DFT results

With r2SCAN ΔSCF on r2SCAN+rVV10 geometries, we obtain for a surface Si atom (bonded to 3 Si, and to Cl of the adsorbate; 0.4 Å below the adsorbate-free surface's top heavy atom) beside intact adsorbed Si2Cl6 on bare Si(100), with buckled dimers (p(2×2)) (coverage 0.85 per nm²) (remark: its lab check passed, but had no case like this; at best metastable, as a reacted form is lower) a Si 2p3/2 BE (vs. E_vac of the adsorbate-free surface, one-point calibration to experiment) of 105.25 eV, a Si 2p3/2 chemical shift referenced to the substrate's own Si 2p3/2 line of 1.01 eV, an initial-state part of BE(Si 2p3/2) − BE(substrate Si 2p3/2) of 0.91 eV and a final-state component of the Si 2p3/2 CLS (referenced to the substrate line) of 0.10 eV. Calculations on a surface Si atom (bonded to 4 O; 3.9 Å below the surface's top heavy atom) of amorphous SiO2 with 2.1 OSiMe3 and 2.1 OH per nm² with PBEsol ΔSCF on r2SCAN+rVV10 geometries (remark: its lab check passed, but had no case like this; one small patch, and a learned potential made the glass; the surface is metastable, as it has a lower form) yield a binding energy Eb of the silicon 2p3/2 level with respect to the vacuum level on a scale anchored to one measured peak of 107.39 eV and a Si 2p3/2 chemical shift referenced to the substrate's own Si 2p3/2 line of -0.74 eV. Calculations on a Si atom (in ClH2Si; bonded to 2 H and Cl, and to O of the surface) of reacted SiH2Cl2 (split into ClH2Si (on O and Zr) and Cl (on Zr)) on clean (1̄11)-oriented monoclinic ZrO₂ surface (adsorption density 0.75 nm⁻²) with PBEsol ΔSCF on r2SCAN+rVV10 geometries (remark: its lab check passed, but had no case like this; other products may be lower) yield a Si 2p3/2 BE (vs. E_vac of the adsorbate-free surface, one-point calibration to experiment) of 107.11 eV. Calculations on a surface Si atom (bonded to 4 Ni and Si, and to Cl of the adsorbate; 0.2 Å above the adsorbate-free surface's top heavy atom) beside reacted SiCl2 (split into ClSi (on Ni and Si) and Cl (on Si)) on pristine NiSi(010) in the Pnma setting with b as the smallest lattice parameter (adsorption density 0.89 nm⁻²) with r2SCAN ΔSCF on r2SCAN+rVV10 geometries (remark: its lab check passed, but had no case like this; the thin slab distorts; the surface is metastable, as it has a lower form; other products may be lower) yield an EB(Si 2p3/2) (EF = 0, calibrated to one experimental line) of 99.95 eV, a Si 2p3/2 chemical shift referenced to the substrate's own Si 2p3/2 line of 0.38 eV, an initial-state part of BE(Si 2p3/2) − BE(substrate Si 2p3/2) of 0.30 eV and a final-state component of the Si 2p3/2 CLS (referenced to the substrate line) of 0.08 eV. Calculations on a surface Si atom (bonded to 4 N; 3.2 Å below the surface's top heavy atom; one of 6 alike) of (101̄0)-oriented β-Si₃N₄ with surface concentrations of 4.5 × 10¹⁴ NH₂/cm² and 4.5 × 10¹⁴ NH/cm² with r2SCAN ΔSCF on r2SCAN+rVV10 geometries (remark: its lab check passed, but had no case like this) yield a binding energy Eb of the silicon 2p3/2 level with respect to the vacuum level on a scale anchored to one measured peak of 105.54 eV. Calculations on a surface Si atom (bonded to 2 Si and 4 Ti, and to Hf of the adsorbate; level with the adsorbate-free surface's top heavy atom) beside intact adsorbed HfCp(NMe2)3 on pristine C54 TiSi₂(001) (adsorption density 0.64 nm⁻²) with r2SCAN ΔSCF on r2SCAN+rVV10 geometries (remark: its lab check passed, but had no case like this; the thin slab distorts; the surface is metastable, as it has a lower form; partly dissociated, with a bond stretched by over 18%) yield an EB(Si 2p3/2) (EF = 0, calibrated to one experimental line) of 98.86 eV, a Si 2p3/2 chemical shift referenced to the substrate's own Si 2p3/2 line of -0.11 eV, an initial-state part of BE(Si 2p3/2) − BE(substrate Si 2p3/2) of -0.01 eV and a final-state component of the Si 2p3/2 CLS (referenced to the substrate line) of -0.10 eV. With HSE06 ΔSCF on r2SCAN+rVV10 geometries, we obtain for a Si atom (bonded to N and 3 C) of intact adsorbed trimethyl(pyrrolidino)silane on a-HfO₂ with OH coverage of 6.7 nm⁻² (adsorption density 0.84 nm⁻²) (remark: its lab check passed, but had no case like this; one small patch, and a learned potential made the glass) a Si 2p3/2 BE (vs. E_vac of the adsorbate-free surface, one-point calibration to experiment) of 105.39 eV. With r2SCAN ΔSCF on r2SCAN+rVV10 geometries, we obtain for a surface Si atom (bonded to 3 Co and 2 Si, and to Cl and Ti of the adsorbate; level with the adsorbate-free surface's top heavy atom; one of 2 alike) beside intact adsorbed TiCl4 on adsorbate-free (111) surface of CoSi₂ with Si/Co/Si as its top three atomic layers (adsorption density 0.91 nm⁻²) (remark: its lab check passed, but had no case like this; at best metastable, as a reacted form is lower) an EB(Si 2p3/2) (EF = 0, calibrated to one experimental line) of 99.51 eV, a Si 2p3/2 chemical shift referenced to the substrate's own Si 2p3/2 line of 0.12 eV, an initial-state part of BE(Si 2p3/2) − BE(substrate Si 2p3/2) of 0.19 eV and a final-state component of the Si 2p3/2 CLS (referenced to the substrate line) of -0.07 eV. Calculations on a Si atom (in C3H9Si; bonded to 3 C, and to O of the surface) of reacted SiMe3Cl (split into C3H9Si (on O) and Cl (on Mo)) on Mo(110), with half a layer of O in threefold hollows (2×1) (coverage 0.89 per nm²) with RPBE ΔSCF on r2SCAN+rVV10 geometries (remark: its lab check passed, but had no case like this; other products may be lower) yield an EB(Si 2p3/2) (EF = 0, calibrated to one experimental line) of 100.87 eV. With PBEsol ΔSCF on r2SCAN+rVV10 geometries, we obtain for a Si atom (bonded to N and 3 C) of intact adsorbed SiMe3(NMe2) on bare Cu(111) surface (adsorption density 1.14 nm⁻²) (remark: its lab check passed, but had no case like this; the hole is probably overscreened in this small cell) an EB(Si 2p3/2) (EF = 0, calibrated to one experimental line) of 100.93 eV.